DFT results

When the gas-phase reaction Rh(EtCp)(chd) → Rh(cyclo[CH2CHCHCHCHCH]) + EtCpH (EtCpH: 1-ethylcyclopentadiene, chd: 1,3-cyclohexadiene) is calculated with transition-state theory on PBE0-D3(BJ) with Lindemann falloff (remark: the same calculation in ωB97M-V missed its lab check on main-group rates; the saddle lies below the separated products; a ground state's spin is unsure), the log10(k/s⁻¹) at 300 °C and 100 Pa N2 is -12.5.

We ran r²SCAN on a free-standing 0.41 nm thick (111) film of Cu (space group Fm-3m) (2 atomic layers) (remark: this method missed its lab check on elements' work functions) and found that its work function is 4.78 eV.

We ran HSE06 on S-substitutional Si in freestanding ML 1T-SnS2 (remark: a further charge may be stable) and found that its stable charge state at midgap Fermi level is 1 e, its highest thermodynamically stable charge state is 2 e and its most negative thermodynamically stable charge is -1 e.

When As on the Mg site in rock-salt magnesium oxide (defect charge of +3) is calculated with r²SCAN, the distance between As and its 6 nearest O neighbours is 1.86 Å and the stretching force constant between arsenic and each of its 6 nearest oxygen atoms is 7.0 eV/Å².

When an m-ZrO2 (111) slab in vacuum (P21/c, 5 cation layers) (lateral cell dimensions optimized, as-cut areas used, no adsorbates) is calculated with r2SCAN+rVV10 (remark: not checked against measurements; rough), the triplet energy relative to the singlet is 4.5 eV.

We ran optB88-vdW//rev-vdW-DF2 on the reaction CH3C(CH3)NH* → CH3C(CH3)N* + H* on Mo(110) (remark: not checked against measurements) and found that its reaction energy with each species adsorbed separately is -1.06 eV.

When the reaction O-H* + Ru(EtCp)2 → O-Ru(EtCp)* + EtCpH (Ru(EtCp)2 = bis(ethylcyclopentadienyl)ruthenium) at a full inhibitor layer of aniline (bound by aniline + OH* → C6H6N* + H2O; 4.2 per nm²), less one molecule per cell, on amorphous HfO2 with 6.7 OH per nm² (1.19 nm² cell) is calculated with HSE06-D3(BJ)//r2SCAN+rVV10 (remark: not checked against measurements; one patch of a glass that a learned potential made), the ΔE_rxn (separated reactants → adsorbed products) is 0.94 eV and the reaction energy from the separated reactants to the separated products is 1.62 eV.

When a surface Ru atom (bonded to 9 Ru, and to Cl and Ti of the adsorbate; 0.1 Å above the adsorbate-free surface's top heavy atom; one of 2 alike) beside the adsorbed product of the step TiCl3* → TiCl2* + Cl* (earlier: TiCl4 dissociates at its bond to Cl) on pristine Ru(0001) (at a coverage of 0.99/nm²) is calculated with RPBE ΔSCF on r2SCAN+rVV10 geometries (remark: its lab check passed, but had no case like this; the product may have lower forms), the Ru 3d5/2 binding energy (referenced to the Fermi level, calibrated to one measured line) is 279.75 eV and the ruthenium 3d5/2 core-electron binding energy shift (ΔCEBE) from the same level in the substrate is -0.24 eV.

When the reaction O-MoCl4* + H2O → O-MoCl3(OH)* + HCl (co-reactant's ligand exchange; following O-H* + MoCl5 → O-MoCl4* + HCl; the grafted Mo is bonded to one O of the surface) on α-cristobalite SiO2(101) with 4.9 single Si-OH groups per nm² (1.63 nm² slab cell) is calculated with RPBE//r2SCAN+rVV10 (remark: not checked against measurements), the E_ads before reaction (negative = bound) is -0.38 eV, the reaction energy from separated reactants to separated products is 0.19 eV, the E(separated products, best site found) − E(separated reactants) is 0.14 eV, the E_rxn with the gaseous product still adsorbed, relative to the separated reactants is 0.10 eV and the energy cost of desorbing the gaseous product from the surface is 0.09 eV.

When an O atom (bonded to 3 In and 1 Ga; 2.60 Å from the defect) at an O vacancy holding one H (charge +1; as H on metal; the missing O was bonded to 2 In, 1 Ga and 1 Zn; nearest metals In at 2.1 Å, Zn at 2.2 Å, Ga at 2.2 Å, In at 2.8 Å and Ga at 3.3 Å) in a-InGaZnO4 obtained at a quenching rate of 3 K ps⁻¹ is calculated with HSE06 on r2SCAN geometries (remark: such values missed their lab check; a learned potential made the glass; includes a lasting rearrangement of the glass; the sign means little, as η is near 1), the oxygen-17 quadrupolar coupling C_Q is 3.53 MHz.

When the reaction Si-Si + HF → Si-F + H-Si of one molecule with one Si-Si bond in amorphous SiO_x network with stoichiometry x = 1.5 (represented by Si44O66) (lowest of all such bonds tested) is calculated with PBE0-D3(BJ) on r2SCAN+rVV10 geometries (remark: the same calculation in r2SCAN+rVV10 missed its lab check on reaction energies; the glass is a bond-switching model), the Δ_rE relative to the infinitely separated molecule and glass, negative if exoergic is -1.70 eV.

We ran r2SCAN+rVV10 on TiO2 (rutile) ((100) film strained 25% of the way to the lattice of IrO2, space group P42/mnm, the ideal rutile cell's axes) (remark: not checked against measurements; its symmetry isn't settled) and found that its a-axis lattice constant is 4.557 Å, its cell length b is 4.556 Å, its c-axis lattice constant is 3.003 Å and its V/Z is 31.18 Å3.

When Ta on the Al site in sapphire (alumina) (lowest formation energy configuration for each q) is calculated with HSE06 (remark: the supercell may bias an open shell's anisotropy; not checked against measurements), the formation energy change ΔE_form of the defect in charge state 0 for a -1.5% hydrostatic change in cell volume is 262 meV, the formation energy change ΔE_form of the defect in charge state 0 for a +1.5% hydrostatic change in cell volume is -254 meV, the formation energy at -2% (001) biaxial strain relative to the unstrained crystal, q = 0 is 568 meV, the formation energy at +2% (001) biaxial strain relative to the unstrained crystal, q = 0 is -555 meV, the ΔE_form (-1% strain, uniaxial stress ∥ [100], q = 0, most stable orientation) is 93 meV and the ΔE_form (+1% strain, uniaxial stress ∥ [100], q = 0, most stable orientation) is -114 meV.

When wurtzite AlN alloyed with La at 16.7% of cation sites, with La filling contiguous (0001) planes in turn (single-domain configuration, supercell of Al40La8N48, σ_ij = 0 for all components) is calculated with PBEsol (remark: the same calculation in r2SCAN+rVV10 missed its lab check; uncertain, as one strain is very soft), the d33 is 8.5 pm/V, the d31 is -3.6 pm/V and the d15 is -36.8 pm/V.

When *CH3CCH2 → *CH2CCH2 + *H on t-WSi2(112) (tetragonal phase, Si-terminated) is calculated with rev-vdW-DF2 (remark: not checked against measurements), the reaction energy with each species adsorbed separately is 0.01 eV.

When an In atom (neighbours O at 2.08, 2.13, 2.13, 2.17 and 2.26 Å; nearest metal Ga at 3.02 Å; 2.52 Å from the defect) at an O vacancy (charge +1; the missing O was bonded to 3 In and 1 Ga; nearest metals In at 2.1 Å, In at 2.2 Å, In at 2.5 Å, Ga at 3.2 Å and Ga at 3.2 Å) in amorphous InGaO_x (In/Ga = 1/1) is calculated with r²SCAN (remark: a learned potential made the glass; this form is never the stable one in HSE06), the integrated s spin density within the atom's PAW sphere is 0.010 electrons, the p component of the local spin magnetization in the PAW sphere is 0.004 electrons and the on-site d spin population (PAW sphere) is 0.004 electrons.